When CH3CHOH adsorbed on Ru(0001) precovered with 11.8 F per nm² (1.02 nm² cell) is calculated with optB88-vdW//rev-vdW-DF2 (remark: the same calculation in rev-vdW-DF2 missed its lab check on clean surfaces; includes a transfer of charge that depends on the cell, and is probably overstated; it binds differently on the clean surface), the change in adsorption energy from the clean surface (positive if weaker) is -0.84 eV.
When N<sub>2</sub>O_ad on the iridium (111) facet already bearing Cp ligands at a surface density of 1.9 nm⁻² (1.61 nm² cell) is calculated with r2SCAN+rVV10//rev-vdW-DF2 (remark: the same calculation in rev-vdW-DF2 missed its lab check on clean surfaces; the layer rearranges into a lower form than its reference; the clean surface's cell may differ in width), the change in adsorption energy from the clean surface (positive if weaker) is -0.29 eV.
We ran rev-vdW-DF2 on Mo(CH2CHCHCH2)3 adsorbed on Mo(110) precovered with 9.1 CO per nm² (1.75 nm² cell) (remark: this method missed its lab check on clean surfaces; the program warned about an electronic state; includes a transfer of charge that depends on the cell, and is probably overstated; an adsorbed state may be short-lived; it binds differently on the clean surface) and found that its change in adsorption energy from the clean surface (positive if weaker) is 5.58 eV.
When CH3CH2O adsorbed on Rh(111) precovered with 1.9 (EtCp) per nm² (1.57 nm² cell) is calculated with r2SCAN+rVV10//rev-vdW-DF2 (remark: the same calculation in rev-vdW-DF2 missed its lab check on clean surfaces; the slab's lower magnetic state isn't used; the clean surface's cell may differ in width), the change in adsorption energy from the clean surface (positive if weaker) is 0.32 eV.